Calculated properties

Task: estimate the CCSD(T)//ωB97X-D3(BJ) result for gaseous GeMe3(NCO) (name: (isocyanato)trimethylgermane) (remark: not checked against measurements; the ion is at best metastable; a dipole-bound anion wouldn't show in this basis).
Answer: EA_adiab -0.67 eV

Task: estimate the ωB97M-V//ωB97X-D3(BJ) result for gaseous TiCl4(PH3) (name: tetrachloro(phosphine)titanium) (remark: not checked against measurements; unsure, as CCSD(T) disagrees).
Answer: AEA to a weakly bound anionic complex of fragments 3.12 eV and VDE of the anion (dissociated into weakly bound fragments) 3.63 eV

Q: What does CCSD(T)//ωB97X-D3(BJ) give for gaseous W(PH3) (name: (phosphine)tungsten) (remark: not checked against measurements; a ground state's spin is unsure; the neutral has a lower form; this method's vertical and adiabatic electronic energies are in an impossible order, so at least one is poor)?
A: The adiabatic electron affinity (AEA) for forming the rearranged anion is 2.14 eV.

Q: What does ωB97M-V//ωB97X-D3(BJ) give for gaseous CoCp(NMe3) (name: (cyclopentadienyl)(trimethylamine)cobalt) (remark: not checked against measurements; the ion is at best metastable; a dipole-bound anion wouldn't show in this basis)?
A: The AEA to a weakly bound anionic complex of fragments is -0.59 eV.

Task: estimate the PBE0-D3(BJ)//ωB97X-D3(BJ) result for gaseous MoCl4(NCMe) (name: (acetonitrile)tetrachloromolybdenum) (remark: not checked against measurements; the ion may have a lower form).
Answer: EA_adiab 2.38 eV

Q: What does ωB97M-V//ωB97X-D3(BJ) give for gaseous LaH(NEtMe) (name: (ethylmethylamido)hydridolanthanum) (remark: not checked against measurements)?
A: The EA_adiab is 0.65 eV.

Task: estimate the r2SCAN-D4//ωB97X-D3(BJ) result for gaseous AuO (name: gold monoxide).
Answer: EA_adiab 2.30 eV

Task: estimate the PBE0-D3(BJ)//ωB97X-D3(BJ) result for gaseous CuO2 (name: copper dioxide) (remark: the double hybrid and the other functionals disagree; a ground state's spin is unsure).
Answer: EA_adiab 3.22 eV

Task: estimate the B2GP-PLYP-D3(BJ)//ωB97X-D3(BJ) result for gaseous Ge(dmae)2 (name: bis(2-dimethylaminoethoxo)germanium) (remark: not checked against measurements; the ion is at best metastable).
Answer: adiabatic electron affinity (AEA) for forming the rearranged anion -0.71 eV and anion vertical detachment energy (after anion rearrangement) 0.67 eV

Task: estimate the B2GP-PLYP-D3(BJ)//ωB97X-D3(BJ) result for gaseous Fe(dmbd)(CO)3 (name: tricarbonyl(2,3-dimethylbutadiene)iron) (remark: not checked against measurements; the double hybrid and the other functionals disagree; spin-contaminated).
Answer: adiabatic electron affinity (AEA) for forming the rearranged anion -0.79 eV and anion vertical detachment energy (after anion rearrangement) 1.12 eV

Q: What does ωB97M-V//ωB97X-D3(BJ) give for gaseous Cu(nacnac)(OH2) (name: aqua(N,N'-dimethyl-2,4-pentanediiminato)copper) (remark: not checked against measurements; the ion is at best metastable; a dipole-bound anion wouldn't show in this basis)?
A: The AEA to a weakly bound anionic complex of fragments is -0.10 eV.

Q: What does ωB97M-V//ωB97X-D3(BJ) give for gaseous Sc(NH2)(OiPr) (name: amido(isopropoxo)scandium) (remark: not checked against measurements)?
A: The EA_adiab is 0.67 eV.